First-principles data

Calculations on Sn$_{2}$HfSc$_{3}$N$_{2}$ in P3m1, #156 with GGA-PBEsol yield a calculated band gap of 0.0 eV.

Calculations on InNaS$_{2}$ in P3m1, #156 with rSCAN (remark: doubtful: it includes the strain energy of another functional's geometry) yield a formation energy of -1.0 eV per atom.

Calculations on SnPdAu$_{2}$ in I$\bar{4}$m2, #119 with r²SCAN yield a calculated band gap of 0.0 eV.

With r²SCAN+rVV10, we obtain for GeSe in Pmmn, #59 a highest zone-centre vibration of the computed cell of 150.5 cm⁻¹.

Calculations on Nb$_{2}$Li$_{2}$Se$_{3}$O in P3m1, #156 with r²SCAN yield a formation energy of -1.4 eV per atom.

With N12, we obtain for TaNiO$_{4}$ in I$\bar{4}$m2, #119 a volume of 11 Å³ per atom.

With PET-MAD-S 1.6 (machine-learned potential), we obtain for AgCuHf$_{2}$ in Cmm2, #35 a highest zone-centre vibration of the computed cell of 169.7 cm⁻¹ and an energy of mixing from HfCu and HfAg in the P4/nmm structure of 20.08 meV/atom.

With r²SCAN, we obtain for MgLiSb in P6$_{3}$mc, #186 a hole mass (harmonic mean over directions) of 0.310 m_e.

Calculations on ZrSe$_{2}$I$_{2}$ in C2/m, #12 with r²SCAN+D3(BJ) yield a lowest optical phonon at the zone centre (negative if imaginary) of 45.62 cm⁻¹.

With HSE, we obtain for InAg$_{2}$BO$_{4}$ in I$\bar{4}$, #82 a volume of 12 Å³ per atom.

Calculations on Cu2CdTiS2Se2 in Fmm2 (on the lattice of Cu2ZnTiS2Se2) with HSE yield a mean distance to the nearest neighbour of 2.319 Å and a mean distance from the Cd site to its 4 nearest neighbours of 2.550 Å.

With r²SCAN+D3(BJ), we obtain for BaAuNaTeSe in P2, #3 (-2.4% strain applied along the [010] axis) a calculated smallest direct gap of 2.511 eV.

Calculations on HgCu$_{2}$BrCl$_{2}$I in P1, #1 with GFN1-xTB (tight binding) yield a lowest optical phonon at the zone centre (negative if imaginary) of 47.37 cm⁻¹.

With GGA-PBEsol, we obtain for post-perovskite SnCaO$_{3}$ (-1% strain applied along the [100] axis) a lowest optical phonon at the zone centre (negative if imaginary) of 85.88 cm⁻¹, a mean electronic relative permittivity of 4.313 and a long-wavelength refractive index (mean over directions) of 2.077.

With GGA-PBEsol, we obtain for Al$_{3}$Cu$_{3}$NbTa in P4mm, #99 ((001) plane strained biaxially by -3%) a volume of 14 Å³ per atom.

With LDA, we obtain for Pd$_{2}$MgAs in Fm$\bar{3}$m, #225 a volume of 15 Å³ per atom.